When CuPtCaSi₂ (space group I-4m2, no. 119) is calculated with r2SCAN meta-GGA, the shortest Si–Si bond length is 2.39 angstrom, the nearest-neighbour Cu–Si distance is 2.42 angstrom, the nearest-neighbour Pt–Si distance is 2.42 angstrom and the nearest-neighbour Ca–Si distance is 3.15 angstrom.
When BaS₂F₁₀ (space group C2/c, no. 15) is calculated with r2SCAN+rVV10, the E above hull is 84 meV atom⁻¹, the cohesion energy is 3.62 eV per atom and the calculated density is 3.51 g cm⁻³.